CoNd2BaO5(100) surface (Immm), outermost layer CoNd2BaO5, subsurface CoNd2BaO5, from the bulk band edges / r2SCAN+U (remark: 4f levels left out) / IP 3.4 eV
ordered ZnTe0.5Se0.5(11-3) surface (Cm), outermost layer Zn2TeSe, subsurface Zn2TeSe, from the bulk band edges / r2SCAN+rVV10 / IP 5.5 eV